DFT results

We ran r2SCAN+rVV10 on the band of the antisymmetric C-H stretch of CH3 bonded to O (the lower in wavenumber of 2 such; one mode per cell) at the reacting site after the step O-H* + O-Hf(OMe)3* → (O)2Hf(OMe)2* + MeOH (earlier: Hf(OMe)4 monomer binds at O-H and loses OMe as MeOH) on amorphous SiO2 with 4.1 OH per nm² (1.5 nm² cell) (remark: such values missed their lab check in r2SCAN+rVV10; one small patch, and a learned potential made the glass; the product may have lower forms) and found that its harmonic frequency ω is 3002 cm⁻¹, its band position with Morse anharmonic correction is 2870 cm⁻¹ and its harmonic wavenumber after deuteration (H → D) is 2226 cm⁻¹. We ran r2SCAN+rVV10 on HfO2:Ho (6.25 cat%) in the monoclinic P21/c phase with compensating V_O on 1.56% of sites (zero stress, one Hf30Ho2O63 special quasirandom structure (SQS)) (remark: not checked against measurements) and found that its energy relative to the polar o-phase (Pca2_1) is -34.0 meV per formula unit. When a near-interface V_N–H defect in the Al2O3/GaN(0001) stack (0.9 Å from the Al2O3/N-face GaN(000-1) interface (interface 2), on the GaN side) is calculated with HSE06 (remark: one site in one model), the total spin moment in charge state +1 is 1 μ_B, the nearest-neighbour distance of the H atom (H–Ga), q = +1 is 1.633 Å, the q_IAO(H), charge state +1 is -0.12 e and the maximum Hirshfeld spin moment on a single atom (Ga), charge state +1 is 0.20 μ_B. We ran r2SCAN on a complex of hafnium-site tin and hafnium-site magnesium (Sn_Hf–Mg_Hf) in baddeleyite-type HfO2 (q = -2) (remark: such values missed their lab check) and found that its initial-state O 1s core-level binding-energy shift relative to the perfect crystal (single atom 1.4 Å from the defect center, lower value of the 2 inequivalent sites at that distance) is -0.71 eV, its O 1s BE shift vs. defect-free bulk in the initial-state approximation (single atom 1.4 Å from the defect centre, higher-valued of 2 environments at this distance) is -0.61 eV, its initial-state O 1s core-level binding energy shift relative to the pristine crystal for an atom 2.4 Å from the defect center is -0.89 eV, its initial-state O 1s core-level binding energy shift relative to the pristine crystal for an atom 2.5 Å from the defect center is -0.41 eV, its initial-state O 1s core-level binding-energy shift relative to the perfect crystal (single atom 2.9 Å from the defect center, lower value of the 2 inequivalent sites at that distance) is -0.82 eV and its O 1s BE shift vs. defect-free bulk in the initial-state approximation (single atom 2.9 Å from the defect centre, higher-valued of 2 environments at this distance) is -0.16 eV. We ran r2SCAN+rVV10 on the etch step (*Si)GeF3 + F2(g) → *SiF + GeF4(g) (F2 breaking the last Ge-Si back bond; once the site has reacted with 2 F2) on Si0.5Ge0.5(100)-(2×1) surface, each dimer atom capped by one F (Ge site, starting bonds (Å): F 1.70, F 1.74, F 1.75, Si 2.38, cell 1.22 nm²) (remark: not checked against measurements; one random arrangement of the alloy) and found that its E_ads of the reactant prior to reaction (more negative = stronger binding) is -0.18 eV. When the etch step (*Si)Si(OH)3 + H2O(g) + H2O(g) → *SiH + H2O(g) + Si(OH)4(g) (H2O breaking the last Si-Si back bond, with a second H2O as the proton's relay; once the site has reacted with 2 H2O) on Si(100)(2×1)-H, one H atop each dimer atom (periodic surface cell, 1.18 nm² in area) is calculated with r2SCAN+rVV10 (remark: the saddle may be that of another motion), the silicon-oxygen distance in the transition-state geometry, for the bond that forms is 1.77 Å, the oxygen-hydrogen distance in the transition-state geometry, for the bond that forms is 1.37 Å, the silicon-hydrogen distance in the transition-state geometry, for the bond that forms is 4.53 Å, the O-H distance at the transition state, a bond that the reaction breaks, shorter of two is 0.98 Å, the O-H interatomic distance at the saddle point, longer of two bonds the reaction breaks is 1.10 Å and the Si–Si distance at the saddle point, bond broken by the reaction is 3.48 Å. We ran r2SCAN-D4//ωB97X-D3(BJ) on the gas-phase ligand exchange SiBr4 + SiCl4 → SiBr3Cl + SiBrCl3 (remark: not checked against measurements) and found that its reaction enthalpy ΔH_r (298 K) is 1.3 kJ mol⁻¹. We ran r2SCAN+rVV10 + transition-state theory with a kT/h prefactor on an intact In–O bond close to the Al2O3/In0.5Ga0.5As(001) interface with cation termination (0.5 Å into the amorphous Al2O3 from interface 1, the upper cation-terminated (001) face of In0.5Ga0.5As against Al2O3, total charge 0, reaction: In-O + H2O → In-OH + H-O) (remark: one path at one site in one model; the products have a lower arrangement; not checked against measurements) and found that its log10 k_−1 (k_−1 in s⁻¹, reverse step, ZPE-corrected) at 125 °C is 4.4 and its log10 k_−1 (k_−1 in s⁻¹, reverse step, ZPE-corrected) at 400 °C is 8.1. When an In atom (bonded to 5 O at 2.11 to 2.20 Å; 5.0 Å from the defect's centre; 2.9 Å into the amorphous InGaZn4O7 from the interface) at an O vacancy with added 2 H (charge +4; 2.0 Å into the amorphous InGaZn4O7 from the interface) in a stack of amorphous HfO2/amorphous InGaZn4O7 heterostructure is calculated with r2SCAN ΔSCF on HSE06 geometries (remark: atoms' shifts narrowly missed their lab check; one small model of the interface; includes a wider rearrangement of the stack; the passivant doesn't stay bonded at the defect), the In 3d core-level shift relative to the same atom in the defect-free structure is 0.80 eV. We ran r2SCAN ΔSCF on r2SCAN+rVV10 geometries on an O atom (bonded to C and Zr; one of 4 alike) of intact adsorbed Zr(OMe)4 on hydroxylated α-Al2O3(0001), with 15.3 bridging OH per nm² (coverage 0.73 per nm²) (remark: its lab check passed, but had no case like this) and found that its O 1s binding energy (referenced to the vacuum level of the adsorbate-free surface, calibrated to one measured line) is 534.79 eV, its XPS chemical shift of O 1s from the substrate component is 0.55 eV, its initial-state part of BE(O 1s) − BE(substrate O 1s) is 0.40 eV and its O 1s final-state shift vs. the substrate line is 0.15 eV. We ran r2SCAN on an In vacancy near the interface of HfO2 on In-terminated InAs(001) (0.2 Å into the InAs from interface 2, the lower cation-terminated (001) face of InAs against HfO2, at a site bonded to 2 As + 3 O, Fermi level at the VBM of InAs, against tetragonal In) (remark: one site in one model; includes a wider rearrangement of the stack; the defect moves or rebonds away from this site; not converged with the cell's size; not checked against measurements) and found that its E_form(q = +1) is 2.07 eV and its E_form(q = -3) is 3.30 eV. We ran DD-r2SCAN on a complex of gallium-site hafnium and gallium-site calcium (Hf_Ga–Ca_Ga) in monoclinic Ga2O3 (ground-state structure at each charge state q) (remark: not checked against measurements) and found that its relaxation volume of the defect with charge +1, electron chemical potential at the VBM is 21.4 Å3 and its relaxation volume at charge +1, Fermi level at the bottom of the conduction band is 28.6 Å3. When a Ga atom (bonded to 4 O; 3.00 Å from the defect) at an O vacancy (charge 0; the missing O was bonded to 1 In and 2 Ga; nearest metals In at 1.8 Å, Ga at 1.8 Å, Ga at 2.7 Å, Ga at 3.0 Å and In at 3.6 Å) in amorphous ternary oxide containing indium and gallium in a mole ratio of 2 to 1 is calculated with HSE06 on r2SCAN geometries (remark: such values missed their lab check; a learned potential made the glass; the structure isn't a minimum in HSE06; it may ionize in a larger cell), the gallium-71 quadrupolar coupling C_Q is 25.6 MHz. We ran ωB97M-V/C-PCM//B3LYP-D4 with no outer waters on the aqueous equilibrium [Al(C2H4NO2)2(H2O)2]⁺ + C2H4NO2⁻ ⇌ [Al(C2H4NO2)3] + 2 H2O (ligand, in any protonation state: glycinate) (remark: the same calculation in ωB97M-V/SMD missed its lab check) and found that its base-10 logarithm of the binding constant K at 25 °C is 20.0. When a complex of oxygen-site fluorine and oxygen-site fluorine (F_O–F_O) in alpha-quartz GeO2 (P3121) (charge +1, spin 1/2, about C1 symmetry, nucleus: O with 2 Ge at 1.75 Å, 1.75 Å from the atom with the most spin) is calculated with PBEsol on HSE06 geometries (remark: this charge is never the stable one), the isotropic ¹⁷O hyperfine constant A_iso is -73.4 MHz, the ¹⁷O anisotropic hfi parameter (A∥ − a)/2 is -13.3 MHz, the ¹⁷O quadrupolar coupling constant C_Q is -7.17 MHz and the net unpaired spin inside the atomic Voronoi polyhedron is 0.084 electrons. When the AbbA BccB-stacked GaSe-type In2SeTe bilayer, upper layer Te-In-In-Se and lower layer Se-In-In-Te from the bottom (sites labeled bottom to top, uppercase for anions and lowercase for cations) is calculated with HSE06 on r2SCAN+rVV10 geometries (remark: not checked against measurements), the valence band edge E_v relative to the upper vacuum level (at fractional position 0.19 along the line from Γ to K) is -5.953 eV, the layer-resolved VBM weight (layer 1, numbered bottom to top) is 48 %, the layer-resolved VBM weight (layer 2, numbered bottom to top) is 52 %, the CBM at Γ vs. vacuum (top surface) is -4.375 eV, the CBM weight on layer 1 from the bottom is 52 % and the CBM weight on layer 2 from the bottom is 48 %. When a complex of interstitial hydrogen and silicon-site phosphorus (H_i–P_Si) in zinc-blende SiC (3C, charge state 0, point group C3v) is calculated with HSE06 at r2SCAN's lattice (remark: the defect has a further local mode, which wasn't calculated), the phosphorus–hydrogen bond distance in the defect center is 1.750 Å. We ran r2SCAN+rVV10 on the reaction Si-O + CH3OH → Si-OCH3 + H-O of one molecule with one Si-O bond in Si32C16O48H32 model of organosilicate glass (SiCOH) in which one bridge in four is CH2 (initial state with the molecule adjacent, one site selected for a low TS, site geometry: d(Si–O) = 1.64 Å, ∠Si–O–Si = 131°, neighbors: 3 O + 1 C (attacked Si), 2 Si (leaving O)) (remark: the glass is a bond-switching model) and found that its Bader effective charge of the Si being attacked is 3.14 e, its AIM charge on the departing oxygen atom is -1.64 e, its net Bader charge on the reacting molecule's O is -1.20 e and its net Bader charge on the transferring H is 0.62 e. We ran r2SCAN on r2SCAN+rVV10 geometries on the reaction Si-H + H2S → Si-SH + H2 of one molecule with one Si-H bond in amorphous hydrogenated silicon carbide (a-SiC:H) containing 42 at.% hydrogen (Si40C44H60 model) (single site chosen for low TS energy, bond length: 1.49 Å, attacked Si coordination: 1 H + 3 C, leaving H coordination: 1 Si) (remark: not checked against measurements; the glass is a bond-switching model) and found that its ΔE(free molecule + empty glass → pre-reaction complex) is 0.32 eV. We ran r2SCAN+rVV10 on the band of the symmetric C-H stretch of CH3 bonded to N (2 modes per cell) at the reacting site before the step SiMe3* → SiMe2* + Me* (earlier: SiMe3(NMe2) dissociates at its bond to NMe2) on Al(111) (clean) (computational cell 1.1 nm² in area) (remark: not checked against measurements) and found that its IR band intensity per simulation cell (electric field along the surface normal) is 9.4 km/mol. We ran DD-PBE0 on HSE06 geometries on a complex of the gallium vacancy and gallium-site tin (V_Ga–Sn_Ga) in GaAs (charge 0, spin 1, about Cs symmetry, nucleus: As with 3 Ga at 2.44 to 2.46 Å, 3.71 Å from the atom with the most spin, mean of 2 alike) (remark: probably depends on the cell's size; rough, as it's sensitive to the k-mesh) and found that its ⁷⁵As nuclear quadrupole coupling constant is 30.1 MHz. We ran r2SCAN on a Ga atom (bonded to 4 O; 3.52 Å from the defect) at an O vacancy (charge 0; the missing O was bonded to 2 Ga and 1 Zn; nearest metals Ga at 0.9 Å, Ga at 2.0 Å, Zn at 2.2 Å, Zn at 2.9 Å and Ga at 3.2 Å) in amorphous mixed oxide of indium, gallium and zinc in the atomic proportions 2:3:1 (remark: not checked against measurements; a learned potential made the glass; includes a lasting rearrangement of the glass; with the core hole its sign may differ) and found that its initial-state contribution to the Ga 1s binding energy shift from the average over Ga atoms in the defect-free film is 0.38 eV and its initial-state chemical shift of the Ga 1s XPS binding energy from the same atom's defect-free value is -0.15 eV. When the decomposition Al(CH3)Cl* → AlCl* + CH3* on θ-CuAl2(101) with Al/Cu termination is calculated with rev-vdW-DF2, the Al-C bond length in the transition state (breaking bond) is 2.44 Å, the absolute value of the transition-state imaginary frequency, frozen slab is 59 cm⁻¹, the Bader charge on the adsorbate in the transition state (net) is -0.31 e and the zero-point energy correction to the forward activation energy is -0.02 eV. We ran r2SCAN ΔSCF on r2SCAN+rVV10 geometries on a C atom (bonded to H, 2 C and Co; one of 5 alike) of intact adsorbed CoCp(CO)2 on clean (10-10) surface of GaN (adsorbed at an areal density of 1.01/nm²) (remark: not checked against measurements) and found that its core-level C 1s binding-energy shift (relative to C bonded to H, 2 C and Co in gaseous CoCp(CO)2) is -0.77 eV, its initial-state part of the C 1s shift (relative to C bonded to H, 2 C and Co in gaseous CoCp(CO)2) is 0.65 eV and its final-state (screening) part of the C 1s shift (relative to C bonded to H, 2 C and Co in gaseous CoCp(CO)2) is -1.42 eV.